Si2H6 adsorbed on low-cristobalite SiO2(101) with a surface F density of 4.9 nm⁻², molecularly adsorbed at 0.61 per nm² / r²SCAN+rVV10 / vacuum level shift on adsorption -0.07 eV
F2/Si0.5Ge0.5(100) with OH bonded to the dimer Si and H bonded to the dimer Ge, alternating from side to side along the row, coverage 0.82 per nm², reacted: split into 2 × F (on Si), 1 F-F bond opened / r²SCAN+rVV10 (remark: one random arrangement of the alloy) / vacuum level shift on adsorption 0.43 eV
HNMe2 adsorbed on Si(111), with one OH on each top Si atom, molecularly adsorbed at 0.87 per nm² / r²SCAN+rVV10 (remark: an idealized termination) / vacuum level shift on adsorption -0.31 eV